Calculations on the reaction CH3F* → CH3* + F* on Mo(111) with r²SCAN+rVV10//rev-vdW-DF2 (remark: not checked against measurements) yield a ΔE of reaction with adsorbates at infinite separation of -2.31 eV.
With optB88-vdW//rev-vdW-DF2, we obtain for *SiCl3I → *SiCl3 + *I on the Ni/Si-terminated NiSi(111) facet (remark: not checked against measurements) a ΔE of reaction with adsorbates at infinite separation of -1.65 eV.
Calculations on the reaction IrH(PF3)* → Ir(PF3)* + H* on Ir(111) with RPBE//rev-vdW-DF2 (remark: this method puts whole depositions too far uphill) yield a ΔE of reaction with adsorbates at infinite separation of 0.18 eV.
With optB88-vdW//rev-vdW-DF2, we obtain for the reaction MoO2I2* → MoO2I* + I* on Si-terminated hexagonal MoSi2(10-11) (remark: this method puts whole depositions too far uphill; the surface itself rearranges) a ΔE of reaction with adsorbates at infinite separation of -0.57 eV.
Calculations on the etch step (*O)3Si(CF3) + HF(g) + H2O(g) → (*O)2SiF(CF3) + *OH + H2O(g) (HF breaking the Si-O back bond, with H2O as the proton's relay) on single-silanol-terminated (101) surface of α-cristobalite SiO2 with a hydroxyl density of 4.9 nm⁻² (1.63 nm² surface cell) with r²SCAN+rVV10 (remark: not checked against measurements; the product is barely a minimum) yield a ΔE_rxn from isolated reactants to adsorbed products (before desorption) of 0.10 eV.
With RPBE//r²SCAN+rVV10, we obtain for the etch step *RuO2 + *O → RuO3(g) (the Ru is an adatom, and takes O from the terrace) on Ru(0001) with a terrace O coverage of 8.9 nm⁻² (1.01 nm² surface cell) (remark: not checked against measurements) a reaction energy to the separated products of 2.34 eV, a ΔE_r for forming the adsorbed products, before they desorb of 0.37 eV, a desorption energy of the volatile product of 1.97 eV, a reaction energy to the adsorbed product in its most stable configuration found of -0.03 eV and an E_des of the product from its lowest-energy adsorbed state found of 2.37 eV.
Calculations on the reaction [C4H9S]* + Hf(NMe2)4 → NMe2* + [C4H9S]Hf(NMe2)3 (Hf(NMe2)4 = tetrakis(dimethylamido)hafnium) at a full inhibitor layer of butanethiol (bound by BuSH → C4H9S* + ½ H2; 5.6 per nm²), less one molecule per cell, on Cu(110) (clean surface) (1.08 nm² supercell) with optB88-vdW//r²SCAN+rVV10 (remark: not checked against measurements; a surface atom is drawn up, over an unknown barrier) yield an overall energy change of reaction from isolated reactants to isolated products of 1.92 eV.
With rev-vdW-DF2//r²SCAN+rVV10, we obtain for the reaction O-H* + RuCp2 → O-Ru(C5H5)* + CpH (RuCp2 = bis(cyclopentadienyl)ruthenium) on non-crystalline Ta2O5 with 4.7 surface OH groups per square nanometer (1.27 nm² supercell) (remark: not checked against measurements; one patch of a glass that a learned potential made; the slab has a lower form) an adsorbed-product state energy with respect to the isolated reactants of -0.06 eV, an overall energy change of reaction from isolated reactants to isolated products of 1.29 eV and an E_des of the gaseous product of 1.35 eV.
With RPBE//rev-vdW-DF2, we obtain for SiBr2N(CH3)2* → SiBrN(CH3)2* + Br* on Si-terminated TiSi(210) (b < c < a) (remark: not checked against measurements) a ΔE of reaction with adsorbates at infinite separation of -0.12 eV.
With rev-vdW-DF2//r²SCAN+rVV10, we obtain for the ligand transfer F* + TiCl4 → Cl* + TiFCl3, which hands Cl to a top Ga atom (originally bonded to 3 F and 2 O; already with 1 Cl in place of as many F) on (010) surface of fluorinated β-Ga2O3, 11.6 F atoms/nm² (1.37 nm² surface cell) (remark: not checked against measurements; the ligand ends on another atom; the surface is metastable, as it has a lower form) a ΔE_r from isolated reactants to desorbed products of -0.54 eV and a desorption energy of the volatile product of 0.37 eV.
Calculations on the reaction cyclo[CH(SiCl)CHCHCHCH]* → (Cp)* + SiCl* on Si-terminated MnP-type RhSi(011) (axes b < a < c) with r²SCAN+rVV10//rev-vdW-DF2 (remark: not checked against measurements) yield a ΔE of reaction with adsorbates at infinite separation of 0.59 eV.
With RPBE//r²SCAN+rVV10, we obtain for the reaction N-SiH2I* + N → N-SiHI* + NH (hydrogen abstraction by a radical; following N-H* + SiH2I2 → N-SiH2I* + HI; the grafted Si is bonded to one NH of the surface) on (0001) surface of β-Si3N4 covered with NH2 (6.0 nm⁻²) and NH (6.0 nm⁻²) (1.50 nm² supercell) (remark: not checked against measurements) a ΔE from infinitely separated reactants to infinitely separated products of -0.08 eV, an E(adsorbed products before desorption) − E(separated reactants) of -0.08 eV and an E_des of the gas-phase product of -0.01 eV.
With optB88-vdW//rev-vdW-DF2, we obtain for the reaction SiO* → O* + Si* on Al/Co-terminated CoAl(110) (remark: not checked against measurements) a ΔE of reaction with adsorbates at infinite separation of -0.08 eV.
Calculations on the reaction Rh(CH3C(O)CHC(CH2)O)* → Rh* + CH3C(O)CHC(CH2)O* on Rh(111) with optB88-vdW//rev-vdW-DF2 (remark: this method puts whole depositions too far uphill) yield a ΔE of reaction with adsorbates at infinite separation of 0.41 eV.
With rev-vdW-DF2, we obtain for the breakup of surface-bound TiNBr3 into surface-bound TiBr3 and N fragments on (100)-oriented, N/Ti-terminated TiN (remark: this method puts whole depositions too far uphill) a ΔE of reaction with adsorbates at infinite separation of 2.46 eV.
Calculations on the H-transfer step from adsorbed N(CH3)3 to the Co(0001) surface, N(CH3)3* → CH3N(CH2)CH3* + H* with optB88-vdW//rev-vdW-DF2 (remark: not checked against measurements) yield a ΔE of reaction with adsorbates at infinite separation of 0.03 eV.
Calculations on the surface step cyclo[CH(SiH2)CHCHCHCH]* → (Cp)* + SiH2* on the Ru/Si-terminated CsCl-type RuSi(110) surface with rev-vdW-DF2 (remark: not checked against measurements) yield a ΔE of reaction with adsorbates at infinite separation of 0.58 eV.
With rev-vdW-DF2, we obtain for the reaction CNH2* → NH2* + C* on Al/Ir-terminated IrAl(110) (remark: not checked against measurements) a ΔE of reaction with adsorbates at infinite separation of 0.92 eV.
Calculations on the reaction O-H* + SiMe2(NMe2)2 → O-SiMe2(NMe2)* + HNMe2 (SiMe2(NMe2)2 = bis(dimethylamino)dimethylsilane) on non-crystalline HfO2 with 6.7 surface OH groups per square nanometer (1.19 nm² supercell) with optB88-vdW//r²SCAN+rVV10 (remark: not checked against measurements; one patch of a glass that a learned potential made) yield an adsorbed-product state energy with respect to the isolated reactants of -1.49 eV.
Calculations on surface decomposition of HCHO* to HCO* + H* on the Al termination of Al3Ti(110) with RPBE//rev-vdW-DF2 (remark: not checked against measurements) yield a ΔE of reaction with adsorbates at infinite separation of 0.54 eV.
Calculations on the reaction O-H* + Ru(EtCp)2 → O-Ru(EtCp)* + EtCpH (Ru(EtCp)2 = bis(ethylcyclopentadienyl)ruthenium) at a full inhibitor layer of aniline (bound by aniline + OH* → C6H6N* + H2O; 2.7 per nm²), less one molecule per cell, on non-crystalline TiO2 with 4.1 surface OH groups per square nanometer (1.46 nm² supercell) with optB88-vdW//r²SCAN+rVV10 (remark: not checked against measurements; one patch of a glass that a learned potential made) yield an adsorbed-product state energy with respect to the isolated reactants of -0.83 eV.
With rev-vdW-DF2, we obtain for *NH2 → *NH + *H on the Al/Sc-terminated Al3Sc(111) facet (remark: not checked against measurements) a ΔE of reaction with adsorbates at infinite separation of -0.59 eV.
Calculations on the reaction GeH2(g) → GeH2* (addition to dangling bonds; the Ge atom bridges the two sites) at the two atoms of one dimer (bare Si and bare Si) on otherwise Cl-covered Si(001)-2×1 (2.36 nm² cell) with r²SCAN+rVV10 (remark: not checked against measurements) yield an energy change on forming the product from the separated reactants of -3.36 eV.
Calculations on the step in which adsorbed C2H4 and adsorbed O react to give adsorbed CH2CH and adsorbed OH on W(110) with rev-vdW-DF2 (remark: not checked against measurements) yield a ΔE of reaction with adsorbates at infinite separation of 0.64 eV.
Calculations on Mo(NH)I4* → Mo(HI)NI3* on the Mo/N-terminated β-Mo2N(001) surface with rev-vdW-DF2 (remark: this method puts whole depositions too far uphill; a pose with a barely broken bond is lower; close to its periodic image, so may depend on the cell's size; a bond is so stretched that an adsorbate may be little more than its pieces) yield a ΔE of reaction with adsorbates at infinite separation of 1.88 eV.
With rev-vdW-DF2, we obtain for Cl elimination from adsorbed cyclo[CH(SiCl3)CHCHCHCH] to adsorbed cyclo[CH(SiCl2)CHCHCHCH] plus adsorbed Cl on the Si-terminated NbSi2(10-12) surface (remark: not checked against measurements) a ΔE of reaction with adsorbates at infinite separation of -0.95 eV.
Calculations on the reaction GaCl3(g) + H* → GaCl2* + HCl(g) (exchange with a surface group; the molecule's Cl atom bonds to the surface group's H atom, and the rest of the molecule stays on the surface) at a surface Al atom on H-covered AlN(0001) (H on three top atoms in four, 1.00 nm² cell) with HSE06-D3(BJ)//r²SCAN+rVV10 (remark: not checked against measurements; other bonds change too) yield a reaction energy after desorption of the gaseous product, relative to the separated reactants of -1.80 eV, an energy of reaction from isolated reactants to adsorbed products, before any product desorbs of -2.08 eV and a desorption energy of the gas-phase product of 0.28 eV.
With r²SCAN+rVV10//rev-vdW-DF2, we obtain for Hf(NH)Cl4(a) → HfCl4(a) + NH(a), HfN(100), Hf/N termination (remark: this method puts whole depositions too far uphill; the program warned about an electronic state) a ΔE of reaction with adsorbates at infinite separation of 1.05 eV.
Calculations on surface decomposition of AlH(CH3)2* to Al(CH3)2* + H* on the Al termination of RuAl(100) with rev-vdW-DF2 (remark: this method puts whole depositions too far uphill) yield a ΔE of reaction with adsorbates at infinite separation of 0.85 eV.
Calculations on surface decomposition of MoOI2* to MoOI* + I* on the Si termination of Mo3Si(110) with optB88-vdW//rev-vdW-DF2 (remark: this method puts whole depositions too far uphill) yield a ΔE of reaction with adsorbates at infinite separation of 0.26 eV.
With PBE0-D3(BJ) on r²SCAN+rVV10 geometries, we obtain for the reaction Al-N + H2O → Al-OH + H-N of one molecule with one Al-N bond in amorphous Al3O3N (at one 1.88 Å bond picked for a low product, with the attacked Al bonded to 4 O and 1 N, and the leaving N to 4 Al at angles of 89°, 109° and 110° to the bond) (remark: the same calculation in r2SCAN+rVV10 missed its lab check on reaction energies; a learned potential made the glass; other bonds change too; the search is unsure in glasses with a metal; the molecule splits at another bond first; the attacked bond doesn't fully break) an E(product) − E(empty glass) − E(free molecule) of -1.19 eV.